DFT results

1. intermetallic ScHfIr2 (space group P4/mmm), Ti_Sc, 1 in 8: r²SCAN+SOC density of states within about 0.4 eV of the Fermi energy 0.570 states/eV per atom
2. intermetallic Ca2Zn2In (space group P4/mbm), Pb_In, 1 in 6: DFT-PBEsol density of states within about 0.4 eV of the Fermi energy 0.582 states/eV per atom
3. R-phase BiFeO3, Zr_Fe, 1 in 8: PBEsol+DMFT max. long-lived d moment (PM state) 4.725 μ_B, maximum instantaneous local moment of a d shell 4.750 μ_B
4. YbHg (space group Pm-3m), (110) surface, 10.4 Å film: DFT-PBEsol work function φ 3.38 eV
5. In2AlAsSb2 (space group Pm), Al_As^{0} (next to 2 Al and 2 In), 24-atom cell: BEEF-vdW calculated E_LUMO − E_HOMO 0.000 eV
6. TiV2C2 (titanium vanadium carbide) (space group R-3m): DFT-r2SCAN lattice parameter a 2.957 Å, lattice parameter c 20.93 Å, mass density 5.461 g cm⁻³, average nearest-neighbor distance ⟨d_NN⟩ 2.036 Å, shortest interatomic distance 2.005 Å
7. NaCl-type LaSe: r²SCAN+D3(BJ)-ATM density of states within about 0.4 eV of the Fermi energy 0.540 states/eV per atom
8. δ-FeAl3Si2 (space group Pbcn), Os_Fe, 1 in 4: DFT-r2SCAN lattice parameter a 6.082 Å, b lattice parameter 6.080 Å, lattice parameter c 9.466 Å, average nearest-neighbor distance at the 10-coordinate dopant site 2.541 Å, atomic volume change ΔΩ/Ω_0 2.598 %
9. Ba3ZrTa2O9 (space group P4/mmm), neutral O vacancy (site 3 of 4), 30-atom cell: DFT-HSE06 density of states within about 0.4 eV of the Fermi energy 0.253 states/eV per atom
10. Li2ScMnSe4 (space group P2/m), neutral Sc vacancy, 32-atom cell: PBEsol+DMFT max. long-lived d moment (PM state) 3.634 μ_B, maximum instantaneous local moment of a d shell 3.804 μ_B
11. BaSrSbI (space group R3m), Ge substituting for Sb, 1 in 7: DFT-r2SCAN net magnetic moment of the simulation cell (spin only) 0.994 μ_B, maximum local spin moment 0.261 μ_B
12. SrNiSi2 (strontium nickel silicide) (space group R3m), (11-20) surface, 3.9 Å film: DFT-r2SCAN density of states within about 0.2 eV of the Fermi energy 0.604 states/eV per atom
13. intermetallic YLu5Ru4Ni2 (space group I4/mmm): DFT-HSE06 calculated band gap E_g 0.00 eV
14. intermetallic Mg2Sc3Hf (space group P4/mmm): r²SCAN+SOC volume per atom 23.4 A^3/atom
15. Fr4HfTe4 (francium hafnium telluride) (space group I-42m): DFT-r2SCAN calculated minimum direct energy gap 2.614 eV
16. intermetallic AgCu5 (space group Amm2), (110) surface, 4.4 Å film: DFT-HSE06 (remark: doubtful: it includes the strain energy of another functional's geometry) specific surface energy 1.26 J m⁻²
17. Y4Ga2N (yttrium gallium nitride), (001)-oriented film, about 15 Å thick (on the ordered crystal's own axes): DFT-PBEsol work function φ 2.86 eV
18. YIrSi (yttrium iridium silicide) (space group Pnma), (010) surface, 8.4 Å film: DFT-HSE06 calculated band gap E_g 0.00 eV [observed: bulk YIrSi (Pnma): band gap 0 eV (a metal, no gap)]
19. intermetallic CaPd12Sn3 (space group P4/mmm): rMS-RPBEl density of states within about 0.4 eV of the Fermi energy 0.566 states/eV per atom
20. PtSnNb2S8, neutral Pt-on-Nb antisite (site 2 of 2) in a sheet, 36-atom cell: DFT-r2SCAN density of states within about 0.4 eV of the Fermi energy 0.243 states/eV per atom
21. K2NiBr5 (potassium nickel bromide) (space group P4/mmm), Cl_Br (5-fold site), 1 in 20: DFT-HSE06 (remark: doubtful: the cells may differ in a second way, such as a distortion that only some of them made, so their differences needn't come from the stated change) net magnetic moment of the simulation cell (spin only) 4 μ_B, maximum local spin moment 1.515 μ_B
22. Zr8Au (space group I4/mmm), (100) surface, 9.5 Å film: DFT-r2SCAN average nearest-neighbor distance ⟨d_NN⟩ 2.975 Å, slab thickness d between the centres of the outermost atoms 7.811 Å, shortest interatomic distance 2.767 Å
23. CoTeS2 (space group R-3m), P substituting for S, 12.5% P: HSE12s density of states within about 0.4 eV of the Fermi energy 0.229 states/eV per atom
24. Cd2ZnWO6 (space group P21/c): PET-MAD-S 1.6+D3(BJ) (machine-learned potential) lowest Γ-point phonon frequency excluding acoustic modes (imaginary reported as negative) 57.95 1/cm
25. MgNbCo2 (space group P4/mmm), (110) surface, 6.4 Å film: DFT-PBEsol average nearest-neighbor distance ⟨d_NN⟩ 2.507 Å, slab thickness d between the centres of the outermost atoms 4.627 Å, shortest interatomic distance 2.373 Å
26. SrPdNiSb2 (strontium palladium nickel antimonide) (space group P4/nmm), (100) surface, 4.5 Å film: DFT-r2SCAN specific surface energy 0.68 J m⁻²
27. HfPtSi (space group Pnma), Ir substituting for Pt, 1 in 8: r²SCAN+rVV10 (remark: doubtful: it includes the strain energy of another functional's geometry) substitution energy 0.07 eV
28. Y5AuSe4 (yttrium gold selenide) (space group I4/m), Zr_Y (next to 2 Au and 4 Se), 1 in 20: DFT-HSE06 substitution energy 1.17 eV
29. Ti3AuAl2 (space group P4/mmm), neutral H interstitial, 24-atom cell: DFT-PBEsol density of states within about 0.4 eV of the Fermi energy 0.849 states/eV per atom
30. Hf5Te4 (hafnium telluride) (space group I4/m), Y_Hf (12-fold site), 6.67% Y: DFT-PBEsol density of states within about 0.4 eV of the Fermi energy 0.575 states/eV per atom
31. LaPdGa5 (space group P4/mmm), neutral Ga vacancy (3-fold site), 28-atom cell, from the pure elements: DFT-HSE06 (remark: doubtful: it includes the strain energy of another functional's geometry) defect formation enthalpy ΔH_f 0.92 eV
32. intermetallic SrLa5In6 (space group Immm): DFT-HSE06 density of states within about 0.4 eV of the Fermi energy 0.514 states/eV per atom